| Formula | Symmetry | Theory | Energy spacing of the two uppermost valence bands [eV] |
|---|---|---|---|
| SbO(AsO4) | P212121 | r²SCAN | 0.00 |
| ZnPdBr6 | C2/m, monoclinic | r2SCAN+rVV10 | 0.10 |
| CaYIO6 | P-31c, trigonal | r²SCAN | 0.00 |
| ordered Rb0.5K0.5TlTe | P-3m1, trigonal | r2SCAN+rVV10 | 0.00 |